Computed values

1. VW4Ge3Si7 (Cm), biaxially strained by -2.4% in the (100) plane: GGA-PBEsol DOS near E_F (about ±0.4 eV) 0.235 states/eV per atom, energy relative to the unstrained structure 27.62 meV per atom, average in-plane stress (tensile positive) -14.14 GPa
2. FePtNi6 (Cmcm), biaxially strained by -0.75% in the (010) plane: GGA-PBEsol DOS near E_F (about ±0.4 eV) 1.164 states/eV per atom, DOS spin polarization near E_F -51.41 %, largest local magnetic moment (spin contribution) 2.848 μB, energy relative to the unstrained structure 1.637 meV per atom, average in-plane stress (tensile positive) -3.241 GPa
3. NbTi3O8 (C222): GGA-PBE (remark: doubtful) DOS near E_F (about ±0.4 eV) 0.348 states/eV per atom, DOS spin polarization near E_F 22.42 %
4. Sc5RuN6 (P-3m1): AM05 DOS near E_F (about ±0.4 eV) 0.282 states/eV per atom
5. Co2Ni3CuAl6 (Cm), uniaxial strain ∥ [001]: -4.5%: GGA-PBE DOS near E_F (about ±0.4 eV) 0.486 states/eV per atom, energy relative to the unstrained structure 18.07 meV per atom, uniaxial stress (tension positive) -10.95 GPa
6. MoTiS4 (P-3m1): LDA DOS near E_F (about ±0.4 eV) 0.228 states/eV per atom
7. ordered WGe0.5Si0.5O4 (Pmmm), shear strain of +6.75% between the [001] and [100] directions: GGA-PBE DOS near E_F (about ±0.4 eV) 0.333 states/eV per atom, energy relative to the unstrained structure 19.87 meV per atom, shear stress component 9.056 GPa
8. Hg6S5Se (P-3m1): GGA-PBEsol (remark: doubtful) DOS near E_F (about ±0.4 eV) 0.319 states/eV per atom
9. ReW2O9 (P-3m1): LDA DOS near E_F (about ±0.4 eV) 0.137 states/eV per atom
10. HfNbN2 (Cm), biaxially strained by +1% in the (001) plane: r²SCAN DOS near E_F (about ±0.4 eV) 0.327 states/eV per atom, energy relative to the unstrained structure 3.530 meV per atom, average in-plane stress (tensile positive) 5.386 GPa
11. Ni3B (Pnma), under 3 GPa pressure: optB88-vdW DOS near E_F (about ±0.4 eV) 0.901 states/eV per atom
12. VTaO4 (I-4m2), ISPIN = 1: WC DOS near E_F (about ±0.4 eV) 0.497 states/eV per atom
13. Hf2ZrNbO8 (Pmm2), uniaxial strain ∥ [100]: -0.75%: AM05 (remark: doubtful) DOS near E_F (about ±0.4 eV) 0.257 states/eV per atom
14. Sb (P63/mmc): GGA-PBE DOS near E_F (about ±0.4 eV) 0.651 states/eV per atom
15. TiTaNb5N7 (I4mm): GGA-PBEsol DOS near E_F (about ±0.4 eV) 0.445 states/eV per atom
16. HfZrVN3 (P-3m1), ordered, space group P-3m1, 33% unlike pairs: WC DOS near E_F (about ±0.4 eV) 0.540 states/eV per atom